Simulation summary

amorphous mixed oxide of indium, gallium and zinc in the atomic proportions 10:1:1, O atom (bonded to 3 In; 2.70 Å from the defect) (the higher in shift of 2 such) at an O vacancy (charge 0; the missing O was bonded to 3 In; nearest metals In at 1.8 Å, In at 2.3 Å, In at 2.3 Å, In at 3.1 Å and In at 3.6 Å) by r2SCAN meta-GGA (remark: not checked against measurements; a learned potential made the glass; it may ionize in a larger cell; with the core hole its sign may differ) -> initial-state O 1s binding-energy shift (relative to its element's mean in the defect-free film) 0.55 eV, initial-state O 1s binding-energy shift (relative to the same atom without the defect) 0.03 eV
amorphous InGaZnO4, O atom (bonded to 2 In and 1 Ga; 3.03 Å from the defect) at interstitial H (charge -1; as H on metal; nearest metals Zn at 1.6 Å, Zn at 1.7 Å, Ga at 2.5 Å, Ga at 2.8 Å and In at 3.5 Å) by r2SCAN meta-GGA (remark: not checked against measurements; a learned potential made the glass; usually not the lowest form at this charge; includes a lasting rearrangement of the glass; without the cell's charged background, about 0.2 eV higher per unit of positive charge; with the core hole its sign may differ) -> initial-state O 1s binding-energy shift (relative to its element's mean in the defect-free film) 0.03 eV, initial-state O 1s binding-energy shift (relative to the same atom without the defect) -0.19 eV